| crystal | space group | case | functional | result | expt. |
|---|---|---|---|---|---|
| CdAlGeAs3 | Cc | - | r2SCAN+rVV10 | D_calc 5.00 g/cm³; signed distance to the hull of all other phases (positive above) 28 meV/atom; cohesion energy 3.32 eV/atom | - |
| Zn₂HfGeO₆ | R3, no. 146 | - | DFT-r2SCAN | D_calc 7.45 g/cm³; signed distance to the hull of all other phases (positive above) 112 meV/atom; cohesion energy 5.28 eV/atom | - |
| La₃MoAs₅ | P2₁/c, no. 14 | - | r2SCAN+rVV10 | D_calc 6.42 g/cm³; signed distance to the hull of all other phases (positive above) 84 meV/atom; cohesion energy 5.01 eV/atom; density of states at the Fermi level 0.17 per eV per atom | - |
| Hf3WN6 | P-1 | no spin | DFT-r2SCAN | D_calc 10.81 g/cm³; cohesion energy 6.98 eV/atom | - |
| AgPt2S3 | P-3m1 | - | DFT-r2SCAN | D_calc 8.76 g/cm³; signed distance to the hull of all other phases (positive above) -5 meV/atom | - |
| AgRuO(PO₄) | C2/m, no. 12 | - | r2SCAN+rVV10 | D_calc 5.85 g/cm³; signed distance to the hull of all other phases (positive above) 68 meV/atom; cohesion energy 4.94 eV/atom | - |
| Mg₂FeInMo₂O₈ | Imm2, no. 44 | - | r2SCAN+U | D_calc 5.47 g/cm³ | - |
| Hf₃O₄ | P2₁, no. 4 | - | DFT-r2SCAN | D_calc 10.84 g/cm³; signed distance to the hull of all other phases (positive above) 59 meV/atom; cohesion energy 7.56 eV/atom; density of states at the Fermi level 0.09 per eV per atom | - |
| ScZnGe₂ | P4/nmm, no. 129 | no spin | DFT-r2SCAN | D_calc 6.16 g/cm³; cohesion energy 3.75 eV/atom; density of states at the Fermi level 0.372 per eV per atom | - |
| Al₂Sn₃N₄ | P3̄m1, no. 164 | - | r2SCAN+rVV10 | D_calc 5.91 g/cm³; signed distance to the hull of all other phases (positive above) 130 meV/atom; cohesion energy 4.74 eV/atom; density of states at the Fermi level 0.28 per eV per atom | - |
| HfIn | Pbcm | no spin | DFT-r2SCAN | D_calc 11.15 g/cm³; cohesion energy 4.61 eV/atom; density of states at the Fermi level 0.515 per eV per atom | - |
| TiPd₃Si₃ | Pnma, no. 62 | - | DFT-r2SCAN | D_calc 7.08 g/cm³; signed distance to the hull of all other phases (positive above) 148 meV/atom; cohesion energy 4.95 eV/atom; density of states at the Fermi level 0.38 per eV per atom | - |
| TiGeNbTe₄ | R3m, no. 160 | - | r2SCAN+rVV10 | D_calc 6.42 g/cm³; signed distance to the hull of all other phases (positive above) 212 meV/atom; cohesion energy 4.10 eV/atom; density of states at the Fermi level 0.47 per eV per atom | - |
| Mn4Ga | R-3m | - | DFT-r2SCAN | D_calc 6.60 g/cm³; cohesion energy 3.28 eV/atom; density of states at the Fermi level 0.676 per eV per atom | - |
| Ga2Te5 | I4/m | - | r2SCAN+rVV10 | D_calc 5.87 g/cm³; signed distance to the hull of all other phases (positive above) -15 meV/atom; cohesion energy 2.94 eV/atom | density = 5.85 g/cm³ (tetragonal) |
| Mn2FeAl2 | I4/mmm | - | DFT-r2SCAN | D_calc 5.56 g/cm³; signed distance to the hull of all other phases (positive above) 57 meV/atom; cohesion energy 3.88 eV/atom; density of states at the Fermi level 0.51 per eV per atom | - |